Relaxed structures from a DFT study of interstitial Na at the threading edge (a-type) dislocation in SiC (P63mc)

They can include metastable forms and reference structures, such as a clean host or a free molecule. Learned potentials proposed many of the starting structures, and made any amorphous part.

The defect in the dipole's cell (C240NaSi240, charge -1), relaxed in r2SCAN:
481
Lattice="13.9724 -16.1839 0.0157 16.7774 16.1839 -0.0009 0 0 10.0766" pbc="T T T"
Si 19.751 -5.768 0.015
Si 3.007 -3.272 0.002
Si 8.902 -3.33 0.007
Si 11.851 -3.197 0.008
Si 14.896 -3.143 0.011
Si 18.033 -3.052 0.025
Si 21.31 -3.002 0.046
Si 24.561 -3.043 0.021
Si 9.941 -0.523 0.006
Si 12.952 -0.444 0.01
Si 16.003 -0.385 0.031
Si 4.056 2.107 0.006
Si 7.649 2.097 0.02
Si 10.847 2.242 0.004
Si 13.928 2.309 0.006
Si 16.92 2.386 0.01
Si 4.806 -0.776 0.073
Si 7.109 -0.804 0.109
Si 19.136 -0.251 0.087
Si 23.387 -0.27 0.053
C 5.956 -3.476 1.846
C 22.64 2.545 1.837
C 19.718 2.613 1.841
C 14.856 -13.967 1.893
C 13.507 -11.271 1.892
C 16.631 -11.322 1.903
C 10.449 -11.23 1.882
C 9.008 -8.583 1.878
C 12.046 -8.597 1.888
C 15.119 -8.591 1.897
C 18.223 -8.593 1.903
C 21.333 -8.561 1.904
C 7.485 -6.007 1.873
C 10.505 -5.957 1.885
C 13.529 -5.902 1.894
C 16.612 -5.852 1.9
C 19.722 -5.801 1.913
C 22.911 -5.796 1.904
C 8.904 -3.362 1.883
C 3.022 -3.268 1.884
C 11.847 -3.222 1.897
C 14.878 -3.165 1.904
C 21.312 -3.242 1.851
C 18.01 -3.061 1.917
C 24.591 -3.064 1.909
C 7.289 -0.758 1.935
C 4.676 -0.687 1.922
C 1.844 -0.495 1.869
C 10.025 -0.543 1.885
C 12.957 -0.454 1.894
C 15.959 -0.39 1.911
C 26.578 -0.401 1.893
C 29.612 -0.44 1.891
C 23.617 -0.161 1.856
C 18.934 -0.105 1.928
C 4.115 2.091 1.892
C 7.509 2.054 1.902
C 10.776 2.213 1.895
C 13.878 2.299 1.89
C 28.537 2.261 1.883
C 16.848 2.415 1.883
C 25.537 2.36 1.875
C 5.822 4.806 1.889
C 8.98 4.879 1.899
C 12.105 4.97 1.892
C 15.155 5.043 1.886
C 18.147 5.122 1.873
C 24.216 5.052 1.868
C 21.187 5.152 1.873
C 10.476 7.656 1.89
C 13.561 7.701 1.887
C 16.608 7.723 1.881
C 19.65 7.697 1.876
C 22.728 7.656 1.873
C 21.2 10.216 1.871
C 18.176 10.331 1.88
C 12.052 10.39 1.885
C 15.136 10.379 1.882
C 16.818 13.031 1.883
C 13.762 13.065 1.884
Na 21.37 -1.012 2.154
Si 13.224 -14.859 2.519
Si 11.933 -12.155 2.517
Si 15.025 -12.187 2.518
Si 10.512 -9.48 2.519
Si 13.571 -9.492 2.521
Si 16.67 -9.505 2.522
Si 19.789 -9.518 2.521
Si 9.005 -6.852 2.52
Si 5.949 -6.814 2.518
Si 12.033 -6.832 2.522
Si 15.095 -6.786 2.524
Si 18.204 -6.745 2.523
Si 21.322 -6.694 2.521
Si 4.448 -4.251 2.512
Si 7.454 -4.293 2.513
Si 10.419 -4.208 2.521
Si 13.409 -4.117 2.526
Si 16.509 -4.037 2.529
Si 26.114 -3.993 2.527
Si 19.742 -3.912 2.522
Si 22.894 -3.932 2.518
Si 5.974 -1.777 2.509
Si 8.721 -1.617 2.521
Si 3.192 -1.507 2.529
Si 11.561 -1.436 2.523
Si 14.544 -1.376 2.528
Si 17.652 -1.259 2.539
Si 24.899 -1.262 2.513
Si 28.021 -1.341 2.522
Si 5.728 0.966 2.465
Si 9.287 1.179 2.504
Si 2.38 1.253 2.499
Si 12.437 1.32 2.517
Si 15.471 1.39 2.523
Si 26.945 1.367 2.512
Si 23.989 1.48 2.499
Si 18.388 1.552 2.514
Si 21.16 1.848 2.548
Si 4.215 3.908 2.496
Si 7.423 3.891 2.498
Si 10.594 4.017 2.51
Si 13.681 4.088 2.518
Si 25.678 4.097 2.512
Si 16.691 4.168 2.52
Si 19.675 4.319 2.513
Si 22.68 4.266 2.512
Si 8.931 6.717 2.511
Si 12.036 6.773 2.515
Si 15.096 6.815 2.518
Si 24.244 6.779 2.515
Si 18.123 6.853 2.518
Si 21.184 6.862 2.518
Si 19.663 9.419 2.518
Si 10.477 9.483 2.509
Si 13.58 9.491 2.514
Si 16.635 9.476 2.517
Si 18.265 12.079 2.517
Si 15.251 12.151 2.514
Si 17.072 14.806 2.511
C 5.954 -1.865 4.325
C 13.273 -14.864 4.419
C 11.951 -12.165 4.413
C 15.041 -12.188 4.418
C 10.512 -9.494 4.41
C 13.575 -9.5 4.417
C 16.675 -9.501 4.425
C 19.791 -9.527 4.431
C 9.003 -6.867 4.403
C 5.945 -6.827 4.398
C 12.027 -6.848 4.413
C 15.085 -6.798 4.424
C 18.207 -6.729 4.431
C 21.325 -6.693 4.433
C 4.443 -4.28 4.384
C 7.454 -4.325 4.389
C 10.412 -4.236 4.404
C 13.381 -4.137 4.42
C 16.478 -4.055 4.434
C 22.991 -3.968 4.442
C 26.17 -4.021 4.43
C 19.722 -3.834 4.443
C 8.743 -1.695 4.4
C 3.236 -1.53 4.403
C 11.509 -1.465 4.416
C 14.462 -1.403 4.422
C 28.091 -1.359 4.417
C 17.484 -1.307 4.429
C 25.045 -1.315 4.411
C 5.666 1.048 4.412
C 9.256 1.177 4.422
C 2.417 1.256 4.411
C 12.376 1.308 4.422
C 15.399 1.373 4.425
C 24.004 1.44 4.402
C 26.995 1.353 4.41
C 18.293 1.588 4.422
C 21.152 1.718 4.36
C 4.217 3.919 4.407
C 7.413 3.865 4.412
C 10.579 4.006 4.415
C 13.66 4.073 4.418
C 25.678 4.076 4.407
C 16.669 4.165 4.417
C 22.679 4.229 4.391
C 19.666 4.292 4.392
C 8.924 6.705 4.415
C 12.033 6.762 4.415
C 15.094 6.805 4.412
C 18.122 6.841 4.402
C 21.181 6.845 4.396
C 24.242 6.768 4.401
C 19.663 9.405 4.396
C 10.491 9.47 4.415
C 13.596 9.475 4.412
C 16.646 9.466 4.405
C 15.287 12.136 4.406
C 18.287 12.067 4.397
C 17.128 14.788 4.406
C 22.038 -1.241 4.612
Si 20.831 -0.054 4.681
Si 14.884 -13.972 5.041
Si 10.453 -11.254 5.038
Si 13.516 -11.282 5.038
Si 16.638 -11.318 5.036
Si 9.007 -8.597 5.039
Si 12.045 -8.611 5.04
Si 15.119 -8.597 5.041
Si 18.234 -8.577 5.042
Si 21.331 -8.55 5.042
Si 7.481 -6.027 5.039
Si 10.499 -5.977 5.041
Si 13.519 -5.917 5.043
Si 16.607 -5.859 5.045
Si 22.914 -5.774 5.041
Si 19.755 -5.735 5.04
Si 5.952 -3.52 5.043
Si 8.892 -3.417 5.046
Si 3.046 -3.282 5.031
Si 11.817 -3.24 5.042
Si 14.843 -3.18 5.046
Si 24.653 -3.084 5.038
Si 4.788 -0.704 4.998
Si 29.67 -0.454 5.047
Si 23.618 -0.35 5.032
Si 26.634 -0.425 5.034
Si 7.5 2.017 5.037
Si 4.112 2.108 5.018
Si 10.747 2.209 5.039
Si 28.563 2.243 5.039
Si 13.834 2.282 5.047
Si 25.546 2.299 5.037
Si 22.66 2.494 5.033
Si 19.687 2.583 5.044
Si 5.821 4.804 5.027
Si 8.969 4.865 5.025
Si 12.091 4.962 5.035
Si 15.138 5.034 5.042
Si 24.216 5.033 5.036
Si 18.14 5.109 5.042
Si 21.185 5.125 5.031
Si 22.724 7.642 5.037
Si 10.472 7.658 5.03
Si 13.561 7.693 5.035
Si 16.609 7.715 5.037
Si 19.65 7.686 5.036
Si 21.197 10.201 5.037
Si 18.185 10.323 5.033
Si 12.067 10.379 5.032
Si 15.149 10.372 5.034
Si 16.851 13.022 5.031
Si 13.802 13.057 5.028
Si 17.982 -3.069 5.052
Si 21.469 -2.96 5.068
Si 7.259 -1.011 5.092
Si 9.951 -0.561 5.063
Si 1.918 -0.504 5.052
Si 12.881 -0.473 5.051
Si 15.852 -0.411 5.053
Si 18.664 -0.118 5.12
Si 16.785 2.405 5.063
C 14.874 -13.967 6.935
C 13.511 -11.269 6.928
C 16.631 -11.311 6.931
C 10.449 -11.239 6.923
C 9.009 -8.575 6.919
C 12.044 -8.593 6.927
C 15.118 -8.588 6.934
C 18.233 -8.585 6.941
C 21.333 -8.556 6.941
C 7.486 -5.997 6.913
C 10.496 -5.944 6.923
C 13.521 -5.897 6.933
C 16.611 -5.853 6.943
C 19.743 -5.758 6.938
C 22.886 -5.75 6.94
C 5.952 -3.499 6.904
C 3.04 -3.281 6.901
C 8.868 -3.349 6.912
C 11.811 -3.217 6.926
C 14.853 -3.165 6.937
C 24.601 -3.062 6.943
C 5.13 -0.786 6.872
C 6.768 -0.809 6.887
C 2.042 -0.509 6.934
C 9.795 -0.548 6.941
C 12.849 -0.463 6.937
C 15.87 -0.407 6.942
C 26.627 -0.414 6.925
C 29.693 -0.448 6.935
C 23.603 -0.322 6.928
C 4.112 2.111 6.921
C 7.584 2.088 6.934
C 10.79 2.229 6.935
C 13.865 2.296 6.938
C 25.537 2.316 6.919
C 28.555 2.253 6.927
C 16.849 2.366 6.948
C 22.63 2.543 6.888
C 19.745 2.575 6.901
C 5.831 4.792 6.928
C 8.994 4.897 6.921
C 12.108 4.983 6.927
C 15.159 5.036 6.929
C 18.158 5.117 6.918
C 24.212 5.059 6.913
C 21.184 5.175 6.897
C 10.472 7.676 6.926
C 13.566 7.706 6.926
C 16.613 7.727 6.92
C 19.648 7.71 6.911
C 22.727 7.673 6.912
C 21.197 10.223 6.91
C 18.182 10.338 6.913
C 12.054 10.397 6.927
C 15.146 10.386 6.921
C 16.849 13.033 6.915
C 13.782 13.069 6.919
C 17.989 -3.076 6.952
C 21.309 -2.901 6.977
C 18.822 -0.296 6.991
Si 4.577 -2.493 7.542
Si 22.347 0.833 7.537
Si 21.197 3.479 7.545
Si 7.389 5.772 7.549
Si 15.38 13.963 7.549
Si 16.526 -13.112 7.564
Si 13.365 -13.047 7.561
Si 11.999 -10.364 7.559
Si 15.088 -10.39 7.56
Si 18.23 -10.435 7.563
Si 8.973 -10.311 7.558
Si 7.493 -7.711 7.559
Si 10.527 -7.7 7.56
Si 13.572 -7.688 7.562
Si 16.664 -7.672 7.564
Si 19.775 -7.618 7.562
Si 5.957 -5.182 7.56
Si 8.964 -5.093 7.564
Si 11.969 -5.002 7.561
Si 15.025 -4.964 7.564
Si 18.135 -4.892 7.567
Si 24.483 -4.862 7.566
Si 21.308 -4.8 7.564
Si 7.34 -2.544 7.566
Si 10.243 -2.328 7.563
Si 13.252 -2.254 7.564
Si 16.321 -2.195 7.572
Si 26.255 -2.186 7.565
Si 19.485 -2.071 7.593
Si 23.076 -2.078 7.589
Si 3.758 0.34 7.562
Si 8.084 0.336 7.584
Si 0.567 0.446 7.555
Si 11.223 0.453 7.57
Si 14.273 0.514 7.574
Si 25.193 0.549 7.567
Si 28.223 0.482 7.563
Si 17.252 0.592 7.619
Si 20.079 0.875 7.562
Si 5.841 2.925 7.565
Si 9.124 3.092 7.556
Si 12.274 3.194 7.562
Si 27.087 3.18 7.559
Si 15.31 3.26 7.574
Si 24.142 3.324 7.55
Si 18.243 3.383 7.563
Si 10.52 5.861 7.553
Si 13.61 5.921 7.559
Si 16.638 5.976 7.559
Si 19.659 5.995 7.557
Si 22.72 5.959 7.556
Si 21.19 8.512 7.556
Si 8.905 8.592 7.551
Si 12.017 8.6 7.554
Si 15.094 8.616 7.555
Si 18.14 8.595 7.555
Si 19.726 11.16 7.553
Si 13.63 11.29 7.551
Si 16.701 11.265 7.552
Si 18.423 13.902 7.551
C 8.964 -10.301 9.439
C 7.496 -7.693 9.438
C 10.529 -7.689 9.448
C 5.962 -5.151 9.432
C 8.981 -5.075 9.447
C 21.308 -4.835 9.441
C 4.521 -2.48 9.425
C 7.398 -2.504 9.433
C 3.571 0.367 9.43
C 8.281 0.374 9.44
C 25.074 0.577 9.438
C 20.405 0.891 9.441
C 22.053 0.862 9.423
C 27.056 3.199 9.442
C 24.113 3.337 9.42
C 18.289 3.393 9.429
C 21.204 3.534 9.409
C 16.652 5.983 9.443
C 19.663 6.015 9.435
C 22.725 5.98 9.432
C 21.195 8.525 9.437
C 15.093 8.623 9.447
C 18.138 8.603 9.442
C 19.714 11.165 9.442
C 13.614 11.298 9.447
C 16.686 11.275 9.446
C 18.374 13.914 9.442
C 15.335 13.972 9.444
C 14.445 -15.723 9.453
C 16.499 -13.104 9.467
C 13.333 -13.034 9.455
C 11.988 -10.352 9.451
C 15.079 -10.382 9.462
C 18.23 -10.442 9.468
C 13.574 -7.675 9.458
C 16.668 -7.668 9.466
C 19.771 -7.624 9.467
C 11.985 -4.984 9.456
C 15.042 -4.949 9.463
C 18.147 -4.88 9.472
C 24.47 -4.858 9.467
C 10.294 -2.303 9.452
C 13.303 -2.235 9.461
C 16.374 -2.177 9.473
C 26.209 -2.176 9.465
C 19.558 -2.062 9.51
C 23.02 -2.08 9.498
C 11.334 0.476 9.451
C 14.374 0.536 9.462
C 28.146 0.499 9.453
C 17.412 0.625 9.486
C 5.846 2.88 9.462
C 9.157 3.105 9.463
C 12.315 3.209 9.459
C 15.355 3.28 9.455
C 7.39 5.765 9.456
C 10.532 5.866 9.456
C 13.625 5.932 9.453
C 8.907 8.582 9.452
C 12.017 8.605 9.452
Si 22.584 2.544 10.045
Si 14.824 -13.961 10.08
Si 13.493 -11.261 10.078
Si 16.617 -11.307 10.082
Si 10.434 -11.229 10.075
Si 9.005 -8.566 10.076
Si 12.043 -8.584 10.078
Si 15.118 -8.579 10.081
Si 18.234 -8.583 10.082
Si 21.334 -8.551 10.083
Si 7.487 -5.974 10.078
Si 10.507 -5.935 10.08
Si 13.536 -5.882 10.081
Si 16.627 -5.838 10.084
Si 22.879 -5.755 10.087
Si 5.953 -3.435 10.061
Si 1.909 -0.497 10.064
Si 26.516 -0.394 10.088
Si 29.605 -0.437 10.083
Si 25.488 2.326 10.073
Si 28.505 2.261 10.075
Si 19.815 2.576 10.053
Si 5.832 4.79 10.067
Si 9.01 4.909 10.075
Si 12.128 4.995 10.076
Si 15.18 5.049 10.078
Si 18.18 5.124 10.072
Si 24.2 5.061 10.068
Si 21.19 5.198 10.076
Si 10.475 7.683 10.071
Si 13.566 7.717 10.074
Si 16.614 7.733 10.074
Si 19.65 7.726 10.076
Si 22.732 7.686 10.074
Si 21.201 10.245 10.075
Si 18.169 10.344 10.074
Si 12.037 10.411 10.07
Si 15.129 10.397 10.072
Si 16.809 13.047 10.073
Si 13.74 13.084 10.071

The defect in the dipole's cell (C240NaSi240, charge -2, net moment 1 μB), relaxed in r2SCAN:
481
Lattice="13.9724 -16.1839 0.0157 16.7774 16.1839 -0.0009 0 0 10.0766" pbc="T T T"
Si 19.751 -5.766 0.013
Si 3.007 -3.275 0.005
Si 8.901 -3.33 0.009
Si 11.85 -3.196 0.009
Si 14.896 -3.141 0.011
Si 18.033 -3.051 0.023
Si 21.308 -3.006 0.041
Si 24.56 -3.04 0.023
Si 9.939 -0.522 0.007
Si 12.95 -0.443 0.009
Si 16.002 -0.382 0.028
Si 26.518 -0.391 0.016
Si 4.058 2.106 0.007
Si 7.65 2.097 0.02
Si 16.924 2.382 0.009
Si 18.184 5.117 0.005
Si 21.192 5.188 0.012
Si 19.652 7.72 0.005
Si 4.804 -0.778 0.076
Si 7.106 -0.804 0.11
Si 19.123 -0.258 0.096
Si 23.401 -0.268 0.065
C 5.955 -3.478 1.849
C 21.309 -3.242 1.846
C 14.861 -13.967 1.894
C 13.509 -11.272 1.893
C 16.633 -11.322 1.903
C 10.452 -11.23 1.885
C 9.01 -8.581 1.882
C 12.047 -8.597 1.89
C 15.119 -8.593 1.897
C 18.224 -8.594 1.902
C 21.333 -8.56 1.903
C 7.485 -6.008 1.877
C 10.505 -5.956 1.887
C 13.528 -5.903 1.895
C 16.609 -5.857 1.898
C 19.721 -5.801 1.91
C 22.912 -5.794 1.903
C 8.901 -3.36 1.885
C 3.022 -3.27 1.887
C 11.844 -3.221 1.897
C 14.871 -3.167 1.902
C 17.998 -3.071 1.913
C 24.596 -3.066 1.909
C 7.282 -0.757 1.938
C 4.674 -0.69 1.924
C 1.847 -0.496 1.871
C 10.017 -0.542 1.885
C 12.943 -0.454 1.892
C 15.929 -0.393 1.906
C 26.597 -0.403 1.895
C 29.621 -0.441 1.892
C 23.649 -0.175 1.853
C 18.875 -0.14 1.908
C 4.119 2.089 1.893
C 7.511 2.055 1.902
C 10.776 2.215 1.894
C 13.875 2.299 1.889
C 28.543 2.261 1.885
C 16.846 2.408 1.881
C 25.545 2.358 1.879
C 19.728 2.596 1.859
C 22.648 2.551 1.857
C 5.824 4.805 1.889
C 8.98 4.88 1.898
C 12.106 4.97 1.892
C 15.157 5.041 1.887
C 18.154 5.117 1.88
C 21.189 5.145 1.884
C 24.219 5.057 1.876
C 10.477 7.657 1.889
C 13.563 7.7 1.887
C 16.61 7.72 1.884
C 19.652 7.694 1.882
C 22.729 7.654 1.879
C 21.2 10.214 1.875
C 18.177 10.328 1.883
C 12.054 10.388 1.885
C 15.138 10.377 1.884
C 16.821 13.03 1.886
C 13.766 13.063 1.886
Na 21.373 -0.987 2.035
Si 13.227 -14.859 2.52
Si 11.934 -12.156 2.519
Si 15.027 -12.187 2.518
Si 10.512 -9.481 2.522
Si 13.572 -9.493 2.522
Si 16.672 -9.505 2.522
Si 19.79 -9.517 2.52
Si 9.005 -6.853 2.523
Si 5.949 -6.819 2.523
Si 12.033 -6.833 2.523
Si 15.094 -6.788 2.523
Si 18.204 -6.743 2.521
Si 21.322 -6.689 2.519
Si 4.447 -4.254 2.515
Si 7.453 -4.295 2.516
Si 10.418 -4.208 2.523
Si 13.406 -4.118 2.525
Si 16.506 -4.04 2.526
Si 26.115 -3.993 2.528
Si 19.739 -3.902 2.519
Si 22.892 -3.922 2.517
Si 5.97 -1.78 2.51
Si 8.716 -1.615 2.522
Si 3.192 -1.51 2.531
Si 11.554 -1.435 2.522
Si 14.528 -1.375 2.525
Si 17.622 -1.262 2.526
Si 24.908 -1.258 2.513
Si 28.029 -1.341 2.523
Si 5.734 0.961 2.465
Si 9.289 1.182 2.504
Si 2.383 1.251 2.5
Si 12.437 1.321 2.516
Si 15.471 1.387 2.521
Si 26.948 1.365 2.514
Si 18.395 1.531 2.504
Si 23.988 1.471 2.496
Si 21.175 1.739 2.545
Si 4.217 3.907 2.496
Si 7.425 3.892 2.497
Si 10.596 4.018 2.51
Si 13.684 4.087 2.517
Si 25.676 4.095 2.515
Si 16.698 4.161 2.52
Si 22.683 4.248 2.521
Si 19.682 4.289 2.52
Si 8.932 6.719 2.51
Si 12.037 6.774 2.515
Si 15.099 6.811 2.519
Si 18.127 6.844 2.522
Si 24.246 6.776 2.521
Si 21.185 6.85 2.525
Si 19.664 9.413 2.522
Si 10.476 9.486 2.508
Si 13.581 9.489 2.515
Si 16.636 9.472 2.52
Si 15.251 12.149 2.516
Si 18.265 12.076 2.52
Si 17.076 14.804 2.513
C 5.953 -1.868 4.327
C 13.276 -14.864 4.421
C 11.953 -12.165 4.415
C 15.043 -12.189 4.419
C 10.514 -9.493 4.413
C 13.576 -9.5 4.418
C 16.676 -9.501 4.424
C 19.792 -9.526 4.43
C 9.005 -6.866 4.406
C 5.946 -6.828 4.403
C 12.027 -6.847 4.415
C 15.085 -6.798 4.424
C 18.206 -6.728 4.429
C 21.325 -6.69 4.43
C 4.443 -4.282 4.388
C 7.453 -4.326 4.392
C 10.41 -4.235 4.406
C 13.379 -4.137 4.42
C 16.474 -4.056 4.432
C 22.991 -3.962 4.441
C 26.171 -4.02 4.43
C 19.719 -3.831 4.44
C 8.74 -1.693 4.402
C 3.236 -1.532 4.405
C 11.506 -1.463 4.417
C 14.457 -1.402 4.42
C 28.094 -1.358 4.419
C 17.477 -1.305 4.425
C 25.046 -1.312 4.415
C 5.669 1.045 4.413
C 9.257 1.179 4.422
C 2.419 1.256 4.412
C 12.376 1.31 4.421
C 15.4 1.372 4.423
C 24.004 1.442 4.407
C 26.998 1.354 4.413
C 18.297 1.589 4.421
C 21.156 1.754 4.401
C 4.219 3.918 4.407
C 7.415 3.866 4.412
C 10.58 4.007 4.414
C 13.661 4.074 4.417
C 25.681 4.077 4.411
C 16.67 4.164 4.417
C 22.686 4.236 4.403
C 19.665 4.295 4.402
C 8.924 6.707 4.414
C 12.034 6.763 4.415
C 15.094 6.804 4.414
C 18.122 6.841 4.407
C 21.183 6.844 4.403
C 24.245 6.771 4.407
C 19.664 9.403 4.4
C 10.492 9.472 4.415
C 13.597 9.475 4.413
C 16.647 9.465 4.407
C 15.288 12.136 4.408
C 18.288 12.065 4.4
C 17.13 14.787 4.408
Si 20.825 -0.033 4.49
C 22.031 -1.23 4.602
Si 14.884 -13.973 5.042
Si 10.452 -11.256 5.041
Si 13.517 -11.282 5.039
Si 16.639 -11.318 5.036
Si 9.007 -8.597 5.043
Si 12.045 -8.612 5.042
Si 15.12 -8.597 5.041
Si 18.235 -8.574 5.041
Si 21.333 -8.545 5.04
Si 7.481 -6.029 5.043
Si 10.498 -5.976 5.043
Si 13.519 -5.916 5.043
Si 16.606 -5.857 5.044
Si 22.915 -5.766 5.038
Si 19.755 -5.727 5.036
Si 5.952 -3.522 5.046
Si 8.891 -3.416 5.048
Si 3.046 -3.285 5.034
Si 11.817 -3.239 5.043
Si 14.842 -3.178 5.044
Si 17.979 -3.062 5.046
Si 24.653 -3.077 5.037
Si 4.787 -0.707 5
Si 12.882 -0.472 5.049
Si 29.669 -0.454 5.049
Si 15.858 -0.412 5.048
Si 26.631 -0.425 5.035
Si 23.603 -0.348 5.029
Si 7.504 2.018 5.037
Si 4.114 2.107 5.018
Si 10.751 2.21 5.039
Si 28.562 2.242 5.04
Si 13.839 2.281 5.045
Si 25.542 2.298 5.039
Si 22.658 2.499 5.049
Si 5.822 4.805 5.026
Si 8.971 4.868 5.025
Si 12.094 4.962 5.034
Si 15.142 5.031 5.042
Si 24.217 5.033 5.042
Si 18.144 5.106 5.045
Si 21.187 5.118 5.037
Si 22.725 7.638 5.042
Si 10.474 7.661 5.029
Si 13.563 7.693 5.036
Si 16.611 7.712 5.04
Si 19.651 7.681 5.041
Si 21.197 10.198 5.041
Si 18.186 10.32 5.036
Si 12.068 10.381 5.032
Si 15.15 10.371 5.036
Si 16.851 13.021 5.033
Si 13.802 13.059 5.029
Si 21.469 -2.937 5.059
Si 7.256 -1.009 5.093
Si 9.95 -0.56 5.064
Si 1.918 -0.506 5.054
Si 18.69 -0.122 5.093
Si 16.793 2.402 5.06
Si 19.695 2.584 5.058
C 14.876 -13.967 6.936
C 13.513 -11.269 6.929
C 16.632 -11.311 6.931
C 10.452 -11.238 6.926
C 9.012 -8.574 6.923
C 12.046 -8.592 6.928
C 15.119 -8.588 6.934
C 18.233 -8.585 6.939
C 21.334 -8.554 6.939
C 7.486 -5.997 6.917
C 10.496 -5.943 6.925
C 13.521 -5.896 6.933
C 16.61 -5.853 6.942
C 19.743 -5.756 6.934
C 22.887 -5.749 6.938
C 5.952 -3.5 6.907
C 3.04 -3.283 6.903
C 8.868 -3.348 6.914
C 11.811 -3.216 6.927
C 14.853 -3.164 6.935
C 17.988 -3.076 6.947
C 24.603 -3.06 6.943
C 5.13 -0.787 6.873
C 6.767 -0.809 6.889
C 2.043 -0.51 6.936
C 9.795 -0.546 6.941
C 12.849 -0.462 6.936
C 15.873 -0.406 6.937
C 26.63 -0.412 6.926
C 29.696 -0.448 6.937
C 23.604 -0.319 6.93
C 4.114 2.111 6.922
C 7.585 2.089 6.934
C 10.791 2.23 6.934
C 13.866 2.297 6.936
C 25.541 2.319 6.922
C 28.558 2.253 6.929
C 16.852 2.367 6.945
C 22.639 2.547 6.907
C 19.743 2.575 6.918
C 5.833 4.793 6.927
C 8.996 4.898 6.92
C 12.109 4.984 6.927
C 15.161 5.035 6.93
C 18.159 5.116 6.923
C 24.217 5.061 6.92
C 21.187 5.171 6.906
C 10.473 7.677 6.925
C 13.567 7.705 6.927
C 16.614 7.726 6.923
C 19.649 7.708 6.916
C 22.728 7.671 6.917
C 21.197 10.221 6.914
C 18.182 10.336 6.916
C 12.055 10.397 6.927
C 15.146 10.386 6.923
C 16.85 13.033 6.917
C 13.783 13.069 6.92
C 21.31 -2.899 6.972
C 18.843 -0.298 6.969
Si 4.577 -2.495 7.545
Si 7.391 5.775 7.548
Si 16.527 -13.112 7.564
Si 13.366 -13.047 7.562
Si 11.999 -10.364 7.561
Si 15.088 -10.389 7.561
Si 18.231 -10.433 7.562
Si 8.974 -10.312 7.564
Si 7.493 -7.713 7.563
Si 10.528 -7.7 7.563
Si 13.573 -7.687 7.562
Si 16.665 -7.671 7.563
Si 19.776 -7.614 7.56
Si 22.879 -7.589 7.565
Si 5.957 -5.184 7.564
Si 8.964 -5.094 7.567
Si 11.97 -5.001 7.562
Si 15.026 -4.962 7.564
Si 18.135 -4.888 7.564
Si 24.484 -4.859 7.566
Si 21.309 -4.793 7.558
Si 7.339 -2.544 7.568
Si 10.243 -2.327 7.564
Si 13.253 -2.252 7.563
Si 16.324 -2.193 7.569
Si 26.254 -2.183 7.566
Si 19.49 -2.066 7.584
Si 23.076 -2.072 7.589
Si 3.758 0.339 7.563
Si 8.084 0.337 7.585
Si 0.568 0.446 7.556
Si 11.225 0.454 7.569
Si 14.278 0.514 7.571
Si 28.223 0.483 7.565
Si 17.264 0.591 7.605
Si 25.193 0.551 7.567
Si 22.345 0.835 7.551
Si 20.093 0.872 7.571
Si 5.842 2.926 7.565
Si 9.126 3.093 7.556
Si 12.277 3.194 7.561
Si 27.088 3.18 7.561
Si 15.315 3.258 7.573
Si 24.145 3.324 7.563
Si 18.248 3.379 7.574
Si 21.2 3.472 7.56
Si 10.523 5.862 7.552
Si 13.614 5.92 7.559
Si 16.642 5.972 7.563
Si 19.662 5.989 7.563
Si 22.721 5.954 7.563
Si 21.191 8.508 7.561
Si 12.019 8.601 7.554
Si 15.096 8.615 7.557
Si 18.142 8.591 7.558
Si 19.727 11.157 7.556
Si 13.63 11.291 7.552
Si 16.702 11.264 7.554
Si 18.423 13.901 7.553
Si 15.38 13.963 7.551
C 8.966 -10.3 9.444
C 7.497 -7.695 9.443
C 5.962 -5.153 9.435
C 8.98 -5.075 9.45
C 21.308 -4.839 9.435
C 4.521 -2.482 9.427
C 7.396 -2.504 9.435
C 3.572 0.366 9.431
C 8.278 0.374 9.441
C 0.476 0.461 9.438
C 11.331 0.477 9.45
C 25.083 0.582 9.435
C 22.056 0.857 9.441
C 27.061 3.201 9.444
C 24.116 3.337 9.431
C 18.292 3.39 9.438
C 21.206 3.527 9.423
C 16.654 5.981 9.447
C 19.666 6.011 9.442
C 22.726 5.977 9.44
C 21.196 8.523 9.442
C 15.095 8.622 9.449
C 18.14 8.601 9.446
C 19.714 11.164 9.445
C 13.615 11.298 9.449
C 16.688 11.274 9.448
C 18.376 13.913 9.444
C 15.337 13.972 9.446
C 16.502 -13.105 9.467
C 13.337 -13.033 9.456
C 11.991 -10.351 9.453
C 15.081 -10.382 9.462
C 18.231 -10.442 9.468
C 10.53 -7.688 9.451
C 13.575 -7.675 9.459
C 16.668 -7.669 9.465
C 19.772 -7.624 9.465
C 11.985 -4.983 9.457
C 15.041 -4.949 9.462
C 18.146 -4.883 9.468
C 24.471 -4.859 9.467
C 10.292 -2.303 9.453
C 13.301 -2.235 9.46
C 16.372 -2.177 9.471
C 26.212 -2.175 9.466
C 19.556 -2.069 9.503
C 23.022 -2.082 9.498
C 14.369 0.537 9.459
C 28.152 0.499 9.454
C 17.407 0.627 9.47
C 20.406 0.88 9.456
C 5.847 2.88 9.462
C 9.157 3.106 9.463
C 12.315 3.21 9.457
C 15.355 3.28 9.454
C 7.391 5.766 9.455
C 10.533 5.866 9.456
C 13.626 5.931 9.453
C 8.908 8.582 9.451
C 12.018 8.605 9.452
Si 14.826 -13.962 10.081
Si 13.495 -11.262 10.08
Si 16.619 -11.307 10.082
Si 10.435 -11.23 10.079
Si 9.006 -8.568 10.081
Si 12.044 -8.584 10.08
Si 15.119 -8.579 10.081
Si 18.235 -8.582 10.081
Si 21.335 -8.549 10.082
Si 7.487 -5.976 10.082
Si 10.507 -5.935 10.082
Si 13.537 -5.882 10.081
Si 16.628 -5.838 10.082
Si 22.879 -5.753 10.086
Si 5.952 -3.437 10.064
Si 1.91 -0.498 10.066
Si 29.606 -0.437 10.085
Si 10.849 2.243 10.079
Si 13.93 2.309 10.081
Si 25.49 2.326 10.079
Si 28.507 2.261 10.078
Si 22.585 2.539 10.074
Si 19.819 2.564 10.078
Si 5.834 4.791 10.066
Si 9.012 4.91 10.074
Si 12.13 4.995 10.076
Si 15.183 5.046 10.079
Si 24.2 5.058 10.079
Si 10.476 7.684 10.071
Si 13.567 7.716 10.074
Si 16.616 7.729 10.078
Si 22.732 7.68 10.081
Si 21.201 10.241 10.079
Si 18.17 10.341 10.078
Si 12.037 10.412 10.071
Si 15.13 10.396 10.074
Si 16.809 13.045 10.076
Si 13.739 13.085 10.074
